Simulation summary

A two-dimensional crystal of Sn3SSe5 [Cm] (number of layers: 4) was studied in PBEsol+D3 (remark: doubtful), where its CBM depth below vacuum equals 5.07 eV. Within DFT (LDA), Ir2PtAl4 [C2/m] is found to have a density of states N(E) averaged over approximately E_F ± 0.4 eV of 0.482 states/eV per atom. Within DFT-PBEsol, Al replacing Sn in SnGeSiN4 [I212121] (1 out of 4) is found to have a length of lattice vector a of 6.741 Å, a length of lattice vector b of 6.926 Å, a cell parameter along the c axis of 6.920 Å, a ⟨d_NN⟩ (dopant site, 4-fold coordination) of 1.882 Å and a lattice volume change on a per-atom basis of -2.052 %. Within DFT-PBE, the Ta-Mo compound Ta2Mo [Fmmm] is found to have a compression modulus of 212 GPa. A neutral Si vacancy (site 1 of 4) in Si6C5Ge [R3] (24-site supercell) was studied in PBE0 (remark: doubtful: the moment doesn't fit the electron count, so bands are partly filled on this k-mesh), where its computed widest DOS gap near the Fermi level E_F equals 0.402 eV, its computed occupied-unoccupied gap equals 0.000 eV, its M_tot per cell equals 0.998 Bohr magnetons and its largest local spin magnetic moment μ_spin equals 0.324 Bohr magnetons. Within LDA (VWN), the Pt-Co-Ni-Al compound PtCo2NiAl4 [P4/mmm] is found to have a computed band gap of 0.00 eV. The (10-10) face of layered hexagonal aluminum nitride [P63/mmc] (11.5 Å thick film) was studied in DFT-PBE, where its ⟨d_NN⟩ equals 1.897 Å, its film thickness (nucleus to nucleus) equals 9.618 Å and its minimum atomic pair distance r_min equals 1.871 Å. The (100) surface of WMoSi4 [Cmmm] (9.0 Å film) was studied in DFT-PBE, where its density of states N(E) averaged over approximately E_F ± 0.2 eV equals 0.428 states/eV per atom. Within SevenNet-0 (machine-learned potential), V substituting for Cr (site 1 of 3) in ZrCr3Al2C2 [P3m1] (1 in 12) is found to have an energy of substitution of -0.70 eV. VNbO4 [P-421m] was studied in MACE-MPA-0 (machine-learned potential), where its elastic constant C44 equals 74.06 GPa. Within PW91, the (1 1 0) face of TiTaO4 (titanium tantalum oxide) [I41md] (9.5 Å thick film) is found to have a valence band maximum below the vacuum level of 4.70 eV. Within DFT-PBE, the (0 0 1) face of baddeleyite-type TaNO (7.7 Å thick film) is found to have a valence band maximum below the vacuum level of 6.85 eV.